Computed values

crystal; space group; system; method; result
C1 Si1 Ti3; Cmcm, no. 63; Zr dopant on a Ti site (Zr_Ti) (14-fold site), 1 in 18; LDA; electronic density of states near the Fermi level (within about 0.4 eV) 0.609 states/eV per atom
Ti2PdGe2; P4/mbm; -; r2SCAN; "electronic density of states near the Fermi level (within about 0.4 eV) 0.634 states/eV per atom; G_VRH 79.60 GPa; Hill Young's modulus EH 203.0 GPa; elastic modulus C11 250.8 GPa; elastic modulus C12 107.4 GPa; elastic modulus C13 111.3 GPa"